formula, case, functional, remark, "ΔE_seg (reference: most stable solute site in bulk Ir, negative = segregation favored) [eV]"
diffusion of Pt along the coincidence interface between Ir(111) and Ti-terminated TiN(111), "16:13 supercell match, relative rotation 13.9°, with the strain (0.8% and 0.8%) applied to TiN", GGA-PBEsol, "the same calculation in r2SCAN missed its lab check; an idealized interface; metastable, as the host can rebuild around the defect", -0.38
grain boundary diffusion of B along the Σ7 (321)[-111] symmetric tilt boundary in fcc Ir, -, RPBE, the same calculation in r2SCAN missed its lab check, -1.48